Simulation summary

Q: What does RPBE give for hexagonal VB2?
A: The DOS near E_F (about ±0.2 eV) is 0.394 states/eV per atom and the mean magnitude of the group velocity on the Fermi surface is 5.036 10⁵ m/s.

Q: What does LDA give for PtPd3Ni2Si3 [Amm2, orthorhombic] (+1% strain applied along the [100] axis)?
A: The DOS near E_F (about ±0.2 eV) is 0.215 states/eV per atom, the strain-induced change in total energy is 0.479 meV atom⁻¹ and the σ (uniaxial, tension positive) is 0.963 GPa.

Q: What does LDA give for TaMnRuAl [F-43m]?
A: The DOS near E_F (about ±0.2 eV) is 0.884 states/eV per atom, the mean magnitude of the group velocity on the Fermi surface is 2.415 10⁵ m/s, the near-E_F spin polarization is -54.82 % and the largest atomic spin magnetic moment is 0.707 Bohr magnetons.

Q: What does optB88-vdW give for W2MoGeSi5 [Cm, monoclinic] (-1.5% strain applied along the [001] axis)?
A: The DOS near E_F (about ±0.2 eV) is 0.129 states/eV per atom, the strain-induced change in total energy is 3.529 meV atom⁻¹ and the σ (uniaxial, tension positive) is -5.202 GPa.

Q: What does PBE+D3(BJ) give for WZrTe4 [Cm, monoclinic] (under an applied pressure of 3 GPa)?
A: The DOS near E_F (about ±0.2 eV) is 0.572 states/eV per atom.

Q: What does LDA give for ordered Mn2Ga0.5Al0.5B2 [C2/m, monoclinic] (+1.5% biaxial strain in (010), no Poisson relaxation)?
A: The DOS near E_F (about ±0.2 eV) is 0.699 states/eV per atom, the near-E_F spin polarization is 18.94 % and the largest atomic spin magnetic moment is 0.376 Bohr magnetons.

Task: estimate the rVV10 result for MoRuSe2Te2 [P2/m, monoclinic] (under an applied pressure of 4 GPa).
Answer: DOS near E_F (about ±0.2 eV) 0.416 states/eV per atom

Q: What does r²SCAN give for ReWS2Se2 [P-6m2, hexagonal]?
A: The DOS near E_F (about ±0.2 eV) is 0.321 states/eV per atom, the near-E_F spin polarization is 54.04 % and the largest atomic spin magnetic moment is 0.620 Bohr magnetons.

Q: What does GGA-PBE give for Pd2Si [P63/mmc] (at 3 GPa)?
A: The DOS near E_F (about ±0.2 eV) is 0.455 states/eV per atom.

Task: estimate the GGA-PBEsol result for Ba2CaOsO6 [Fm-3m, cubic] (+2.25% equibiaxial strain in (111)).
Answer: DOS near E_F (about ±0.2 eV) 0.507 states/eV per atom, near-E_F spin polarization 68.76 %, largest atomic spin magnetic moment 1.147 Bohr magnetons, strain-induced change in total energy 8.416 meV atom⁻¹ and average in-plane stress (σ_xx + σ_yy)/2 (tensile > 0) 4.234 GPa

Q: What does GGA-PBEsol give for ordered Mg0.5Cd0.5Te [R-3m, rhombohedral] (remark: doubtful)?
A: The DOS near E_F (about ±0.2 eV) is 0.203 states/eV per atom.

Task: estimate the GGA-PBEsol result for NaBaNbBiO6 [F-43m, cubic] (under an applied pressure of 12 GPa).
Answer: DOS near E_F (about ±0.2 eV) 0.166 states/eV per atom

Task: estimate the GGA-PBEsol result for TiVSi2 [R-3m, rhombohedral].
Answer: DOS near E_F (about ±0.2 eV) 0.704 states/eV per atom and mean magnitude of the group velocity on the Fermi surface 2.729 10⁵ m/s

Q: What does GGA-PBEsol give for CdZn2 [P6/mmm, hexagonal]?
A: The DOS near E_F (about ±0.2 eV) is 0.276 states/eV per atom, the elastic modulus C11 is 126.6 GPa, the elastic modulus C12 is 68.94 GPa, the elastic modulus C13 is 50.12 GPa, the elastic modulus C33 is 73.26 GPa and the elastic modulus C44 is -9.12 GPa.

Q: What does LAK give for InBSb2 [R3m, rhombohedral]?
A: The DOS near E_F (about ±0.2 eV) is 0.126 states/eV per atom.

Q: What does GGA-PBE give for CaIn2 [P63/mmc]?
A: The DOS near E_F (about ±0.2 eV) is 0.167 states/eV per atom.

Task: estimate the GGA-PBEsol result for Ru (remark: doubtful).
Answer: DOS near E_F (about ±0.2 eV) 0.763 states/eV per atom

Task: estimate the revPBE result for RuNiTi2 [P4/mmm, tetragonal] (under an applied pressure of 6 GPa).
Answer: DOS near E_F (about ±0.2 eV) 1.022 states/eV per atom

Task: estimate the rev-vdW-DF2 result for In2B3P5 [Fmm2, orthorhombic] (under an applied pressure of 0.5 GPa).
Answer: DOS near E_F (about ±0.2 eV) 0.080 states/eV per atom

Q: What does GGA-PBEsol give for a two-dimensional crystal of CuCl2 (biaxially strained in plane by +2%)?
A: The DOS near E_F (about ±0.2 eV) is 1.052 states/eV per atom and the largest atomic spin magnetic moment is 0.000 Bohr magnetons.

Q: What does AM05 give for TaNb3As2P2 [Pmm2] (+2.4% uniaxial strain along [001], other dimensions held)?
A: The DOS near E_F (about ±0.2 eV) is 0.180 states/eV per atom, the strain-induced change in total energy is 7.534 meV atom⁻¹ and the σ (uniaxial, tension positive) is 5.953 GPa.

Task: estimate the LDA result for Nb3Co3SnGeSi2 [Pm, monoclinic].
Answer: DOS near E_F (about ±0.2 eV) 0.831 states/eV per atom

Task: estimate the AM05 result for Pb2ZrNbO6 [P4/mmm, tetragonal].
Answer: DOS near E_F (about ±0.2 eV) 0.408 states/eV per atom

Q: What does optB88-vdW give for HfCoGa5 [P4/mmm] (+0.5% biaxial strain in the (001) plane)?
A: The DOS near E_F (about ±0.2 eV) is 0.391 states/eV per atom, the strain-induced change in total energy is 0.476 meV atom⁻¹ and the average in-plane stress (σ_xx + σ_yy)/2 (tensile > 0) is 0.917 GPa.

Task: estimate the GGA-PBEsol result for VFeCoGe [F-43m, cubic] (-0.75% strain applied along the [111] axis).
Answer: DOS near E_F (about ±0.2 eV) 0.531 states/eV per atom, mean magnitude of the group velocity on the Fermi surface 1.867 10⁵ m/s, near-E_F spin polarization 77.96 % and largest atomic spin magnetic moment 1.099 Bohr magnetons

Q: What does GGA-PBE give for RuCoSi4 [R-3m]?
A: The DOS near E_F (about ±0.2 eV) is 0.328 states/eV per atom.

Q: What does GGA-PBE give for CaF2-type CoSi2?
A: The DOS near E_F (about ±0.2 eV) is 0.338 states/eV per atom and the mean magnitude of the group velocity on the Fermi surface is 7.591 10⁵ m/s.

Q: What does GGA-PBEsol give for PtAu [R-3m, rhombohedral]?
A: The DOS near E_F (about ±0.2 eV) is 0.584 states/eV per atom, the mean magnitude of the group velocity on the Fermi surface is 6.346 10⁵ m/s, the Hill shear modulus is 53.64 GPa, the isotropic Young's modulus in the Voigt–Reuss–Hill (VRH) scheme is 149.3 GPa, the elastic modulus C11 is 341.2 GPa and the elastic modulus C12 is 183.5 GPa.

Q: What does r²SCAN give for SiGe2 [Pnnm, orthorhombic]?
A: The DOS near E_F (about ±0.2 eV) is 0.301 states/eV per atom.

Q: What does TPSS give for LaGa2 [P6/mmm, hexagonal]?
A: The DOS near E_F (about ±0.2 eV) is 0.529 states/eV per atom and the mean magnitude of the group velocity on the Fermi surface is 4.852 10⁵ m/s.

Q: What does GGA-PBE give for Pt4Pb3Si3 [P-6m2, hexagonal]?
A: The DOS near E_F (about ±0.2 eV) is 0.459 states/eV per atom.

Task: estimate the rev-vdW-DF2 result for CsScBr2Cl [P4/mmm, tetragonal] (+0.75% equibiaxial strain in (110)).
Answer: DOS near E_F (about ±0.2 eV) 0.588 states/eV per atom, strain-induced change in total energy 0.437 meV atom⁻¹ and average in-plane stress (σ_xx + σ_yy)/2 (tensile > 0) 0.442 GPa